crystal  symmetry  method  result
Sn₂AuSeS₃  R-3m, rhombohedral  r²SCAN+rVV10  electrons per atom (filled shells, Au 5d) 9.6; band centre from the valence band top (filled shells, Au 5d) -3.64 eV; electrons per atom (filled shells, Sn 5s) 1.4; band centre from the valence band top (filled shells, Sn 5s) -7.34 eV; electrons per atom (filled shells, Sn 5p) 1.9; electrons per atom (filled shells, Se 4p) 4.5
GaZn₇Pt₄  P-1, triclinic  r2SCAN meta-GGA  electrons per atom (filled shells, Pt 5d) 9.3; band centre from the Fermi level (filled shells, Pt 5d) -3.52 eV; electrons per atom (filled shells, Zn 3d) 10; band centre from the Fermi level (filled shells, Zn 3d) -7.53 eV; electrons per atom (filled shells, Ga 4s) 1.5; band centre from the Fermi level (filled shells, Ga 4s) -7.17 eV
Bi₅Y₆Se  C2/m, monoclinic  r²SCAN+rVV10  electrons per atom (filled shells, Y 4d) 2.0; electrons per atom (filled shells, Bi 6s) 1.6; band centre from the Fermi level (filled shells, Bi 6s) -11.28 eV; electrons per atom (filled shells, Bi 6p) 3.9; band centre from the Fermi level (filled shells, Bi 6p) -2.75 eV; electrons per atom (filled shells, Se 4p) 4.7
PdLa  Cmcm, orthorhombic  r2SCAN meta-GGA  electrons per atom (filled shells, La 5d) 2.1; band centre from the Fermi level (filled shells, La 5d) -2.16 eV; electrons per atom (filled shells, La 4f) 0.2; band centre from the Fermi level (filled shells, La 4f) -2.29 eV; electrons per atom (filled shells, Pd 4d) 9.2; band centre from the Fermi level (filled shells, Pd 4d) -3.41 eV
In₃Pd₃Y₂Gd  Amm2, orthorhombic  r2SCAN meta-GGA  electrons per atom (filled shells, Gd 5d) 2.1; band centre from the Fermi level (filled shells, Gd 5d) -2.31 eV; electrons per atom (filled shells, Gd 4f) 7.1; band centre from the Fermi level (filled shells, Gd 4f) -5.45 eV; electrons per atom (filled shells, Y 4d) 2.0; band centre from the Fermi level (filled shells, Y 4d) -2.23 eV
C26H32N10NiS2  P-1  r²SCAN+rVV10  electrons per atom (filled shells, H 1s) 0.7; band centre from the valence band top (filled shells, H 1s) -6.62 eV; electrons per atom (filled shells, S 3p) 4.4; band centre from the valence band top (filled shells, S 3p) -1.98 eV
Al₂NiSc  Cmcm, orthorhombic  r2SCAN meta-GGA  electrons per atom (filled shells, Sc 3d) 1.9; band centre from the Fermi level (filled shells, Sc 3d) -1.91 eV; electrons per atom (filled shells, Ni 3d) 8.9; band centre from the Fermi level (filled shells, Ni 3d) -2.29 eV; electrons per atom (filled shells, Al 3p) 2.4; band centre from the Fermi level (filled shells, Al 3p) -3.09 eV
Pu₄NaCl₁₀  I4/m, tetragonal  r²SCAN+U  electrons per atom (filled shells, Pu 6d) 1.0; band centre from the Fermi level (filled shells, Pu 6d) -6.07 eV; electrons per atom (filled shells, Pu 5f) 5.8; band centre from the Fermi level (filled shells, Pu 5f) -0.89 eV; electrons per atom (filled shells, Cl 3p) 5.4; band centre from the Fermi level (filled shells, Cl 3p) -5.58 eV
CrP4  Cc  r2SCAN meta-GGA  electrons per atom (filled shells, Cr 3d) 5.3; band centre from the Fermi level (filled shells, Cr 3d) -2.38 eV; electrons per atom (filled shells, P 3p) 3.4; band centre from the Fermi level (filled shells, P 3p) -4.94 eV
Bi₂GeO₅  Pnma, orthorhombic  r2SCAN meta-GGA  electrons per atom (filled shells, Ge 4p) 1.0; band centre from the valence band top (filled shells, Ge 4p) -4.66 eV; electrons per atom (filled shells, O 2p) 5.0; band centre from the valence band top (filled shells, O 2p) -2.89 eV
CaTi2O4-type magnesium chromite  -  r²SCAN+U  electrons per atom (filled shells, Cr 3d) 4.1; band centre from the valence band top (filled shells, Cr 3d) -2.48 eV; electrons per atom (filled shells, O 2p) 5.1; band centre from the valence band top (filled shells, O 2p) -3.70 eV
Pb2ScInBr8  P2/m  r²SCAN+rVV10  electrons per atom (filled shells, Pb 6s) 2.0; band centre from the valence band top (filled shells, Pb 6s) -7.76 eV; electrons per atom (filled shells, Pb 6p) 1.3; electrons per atom (filled shells, Sc 3d) 1.5; electrons per atom (filled shells, In 5s) 1.9; band centre from the valence band top (filled shells, In 5s) -2.44 eV
BaCo₂P₂O₈  P2₁/c, monoclinic  r²SCAN+U  electrons per atom (filled shells, O 2p) 5.1; band centre from the valence band top (filled shells, O 2p) -3.47 eV
PdRhLa₃  P2₁/c, monoclinic  r2SCAN meta-GGA  electrons per atom (filled shells, La 5d) 2.1; band centre from the Fermi level (filled shells, La 5d) -1.84 eV; electrons per atom (filled shells, La 4f) 0.2; band centre from the Fermi level (filled shells, La 4f) -2.01 eV; electrons per atom (filled shells, Rh 4d) 8.3; band centre from the Fermi level (filled shells, Rh 4d) -2.52 eV
MoTaMnO₆  P4₂nm, tetragonal  r²SCAN+U  electrons per atom (filled shells, Mn 3d) 5.1; band centre from the valence band top (filled shells, Mn 3d) -2.71 eV; electrons per atom (filled shells, Ta 5d) 2.3; band centre from the valence band top (filled shells, Ta 5d) -5.37 eV; electrons per atom (filled shells, Mo 4d) 3.5; band centre from the valence band top (filled shells, Mo 4d) -4.81 eV
Ga₃Mo₂Nb₄C₃  C2/c, monoclinic  r2SCAN meta-GGA  electrons per atom (filled shells, Ga 4p) 2.1; band centre from the Fermi level (filled shells, Ga 4p) -3.25 eV; electrons per atom (filled shells, C 2p) 3.1; band centre from the Fermi level (filled shells, C 2p) -5.13 eV
Ca2Pd7InP3  I-4m2  r2SCAN meta-GGA  electrons per atom (filled shells, Pd 4d) 9.3; band centre from the Fermi level (filled shells, Pd 4d) -3.39 eV; electrons per atom (filled shells, In 5s) 1.2; band centre from the Fermi level (filled shells, In 5s) -6.02 eV; electrons per atom (filled shells, In 5p) 2.0; band centre from the Fermi level (filled shells, In 5p) -3.81 eV
In₂Zr₂Hf₃  C2/m, monoclinic  r2SCAN meta-GGA  electrons per atom (filled shells, Hf 5d) 3.0; band centre from the Fermi level (filled shells, Hf 5d) -1.53 eV; electrons per atom (filled shells, Zr 4d) 3.1; band centre from the Fermi level (filled shells, Zr 4d) -1.40 eV; electrons per atom (filled shells, In 5s) 1.1; band centre from the Fermi level (filled shells, In 5s) -6.23 eV
In₂CoSc₅  Pbam, orthorhombic  r2SCAN meta-GGA  electrons per atom (filled shells, In 5p) 2.8; band centre from the Fermi level (filled shells, In 5p) -1.98 eV
Al₃InSc₆  P2₁/m, monoclinic  r2SCAN meta-GGA  electrons per atom (filled shells, Sc 3d) 1.9; band centre from the Fermi level (filled shells, Sc 3d) -1.37 eV; electrons per atom (filled shells, In 5s) 1.2; band centre from the Fermi level (filled shells, In 5s) -5.99 eV; electrons per atom (filled shells, In 5p) 2.6; band centre from the Fermi level (filled shells, In 5p) -2.21 eV
TiLaTe₃  C2/m, monoclinic  r²SCAN+rVV10  electrons per atom (filled shells, La 5d) 2.0; electrons per atom (filled shells, La 4f) 0.2; band centre from the Fermi level (filled shells, La 4f) -1.81 eV; electrons per atom (filled shells, Ti 3d) 2.8; band centre from the Fermi level (filled shells, Ti 3d) -1.84 eV; electrons per atom (filled shells, Te 5s) 1.7
PbBiMnO6  P-31c  r2SCAN meta-GGA  electrons per atom (filled shells, Pb 6s) 1.5; band centre from the Fermi level (filled shells, Pb 6s) -6.36 eV; electrons per atom (filled shells, Pb 6p) 0.9; band centre from the Fermi level (filled shells, Pb 6p) -4.35 eV; electrons per atom (filled shells, Bi 6s) 1.0; band centre from the Fermi level (filled shells, Bi 6s) -9.82 eV
Pd6Zn5In  Cmmm  r2SCAN meta-GGA  electrons per atom (filled shells, Pd 4d) 9.5; band centre from the Fermi level (filled shells, Pd 4d) -3.39 eV; electrons per atom (filled shells, Zn 3d) 10; band centre from the Fermi level (filled shells, Zn 3d) -7.58 eV; electrons per atom (filled shells, In 5s) 1.3; band centre from the Fermi level (filled shells, In 5s) -6.55 eV
scheelite-type yttrium vanadate  -  r2SCAN meta-GGA  electrons per atom (filled shells, Y 4d) 1.1; band centre from the valence band top (filled shells, Y 4d) -3.01 eV; electrons per atom (filled shells, V 3d) 2.9; band centre from the valence band top (filled shells, V 3d) -3.33 eV; electrons per atom (filled shells, O 2p) 4.8; band centre from the valence band top (filled shells, O 2p) -2.24 eV
Pd₃YSr₂Sb₄  P-4m2, tetragonal  r²SCAN+rVV10  electrons per atom (filled shells, Sb 5p) 3.8; band centre from the Fermi level (filled shells, Sb 5p) -2.92 eV
erbium ferroborate  R32, rhombohedral  r²SCAN+U  electrons per atom (filled shells, O 2p) 5.0; band centre from the valence band top (filled shells, O 2p) -3.19 eV
(H₃O)K₂UO₂(C₂O₄)₂(HSeO₃)·H₂O  P-1, triclinic  r²SCAN+U  electrons per atom (filled shells, H 1s) 0.4; band centre from the valence band top (filled shells, H 1s) -7.46 eV; electrons per atom (filled shells, C 2p) 1.9; band centre from the valence band top (filled shells, C 2p) -6.17 eV; electrons per atom (filled shells, O 2p) 4.7; band centre from the valence band top (filled shells, O 2p) -3.09 eV
ZnBaTlBr₅  C2/c, monoclinic  r²SCAN+rVV10  electrons per atom (filled shells, Tl 6s) 2.0; band centre from the valence band top (filled shells, Tl 6s) -3.10 eV; electrons per atom (filled shells, Tl 6p) 0.7; electrons per atom (filled shells, Ba 5p) 6.0; band centre from the valence band top (filled shells, Ba 5p) -11.23 eV; electrons per atom (filled shells, Zn 3d) 10
BaMn2Si2O7  C2/c  r²SCAN+U  electrons per atom (filled shells, O 2p) 5.2; band centre from the valence band top (filled shells, O 2p) -3.92 eV
Tl₂MgYb  Fm-3m, cubic  r2SCAN meta-GGA  electrons per atom (filled shells, Yb 5d) 2.1; band centre from the Fermi level (filled shells, Yb 5d) -3.72 eV; electrons per atom (filled shells, Yb 4f) 13.8; band centre from the Fermi level (filled shells, Yb 4f) -0.48 eV; electrons per atom (filled shells, Tl 6s) 1.4; band centre from the Fermi level (filled shells, Tl 6s) -6.79 eV
Na₂Y₂O₇B₂  P2₁/c, monoclinic  r2SCAN meta-GGA  electrons per atom (filled shells, Y 4d) 1.1; band centre from the valence band top (filled shells, Y 4d) -2.59 eV; electrons per atom (filled shells, B 2p) 1.1; band centre from the valence band top (filled shells, B 2p) -4.23 eV; electrons per atom (filled shells, O 2p) 5.0; band centre from the valence band top (filled shells, O 2p) -2.27 eV
Pt₂HfMg  P4/mmm, tetragonal  r2SCAN meta-GGA  electrons per atom (filled shells, Hf 5d) 3.0; band centre from the Fermi level (filled shells, Hf 5d) -3.81 eV; electrons per atom (filled shells, Pt 5d) 9.1; band centre from the Fermi level (filled shells, Pt 5d) -3.90 eV